formula & symmetry & theory & result \\
\hline
PdHg$_2$F$_4$ & Immm, orthorhombic & r²SCAN+rVV10 shifted to the HSE06 gap & refractive index n$_a$ at 589 nm 1.85; RI at 589 nm (along b) 1.95; refractive index at 589 nm for light polarized along c 2.43 \\
PdRbHBr$_6$ & P$\bar{1}$, triclinic & r²SCAN+rVV10 shifted to the HSE06 gap & refractive index at 589 nm at 35° to the c axis 2.56; refractive index at 589 nm at 55° to the c axis 3.39; RI at 589 nm (vibration direction 23° from a) 3.86 \\
MnMg$_5$Sb$_4$ & P3m1, trigonal & r²SCAN+rVV10 shifted to the HSE06 gap & RI at 589 nm (polarization ⊥ c) 4.28; refractive index at 589 nm for light polarized along c 5.10 \\
KPdScCl6 & P312 & r²SCAN+rVV10 shifted to the HSE06 gap & RI at 589 nm (polarization ⊥ c) 1.89; refractive index at 589 nm for light polarized along c 1.83 \\
BiNa$_6$RbO$_6$ & R$\bar{3}$m, rhombohedral & r²SCAN shifted to the HSE06 gap & RI at 589 nm (polarization ⊥ c) 1.87; refractive index at 589 nm for light polarized along c 1.88 \\
NaCrCO$_7$S & P2$_1$, monoclinic & r²SCAN+U shifted to the HSE06 gap & RI at 589 nm (along b) 1.58; RI at 589 nm (vibration direction 15° from a) 1.62; refractive index at 589 nm at 17° to the c axis 1.76 \\
C$_{14}$H$_{12}$CuN$_4$O$_4$ & C2/c, monoclinic & r²SCAN+rVV10 shifted to the HSE06 gap & refractive index at 589 nm at 13° to the c axis 1.67; RI at 589 nm (along b) 1.74; RI at 589 nm (vibration direction 14° from a) 1.87 \\
AgPb2BrCl4 & C2/m & r²SCAN shifted to the HSE06 gap+SOC & refractive index at 589 nm at 28° to the c axis 2.26; RI at 589 nm (vibration direction 49° from a) 2.42; RI at 589 nm (along b) 2.45 \\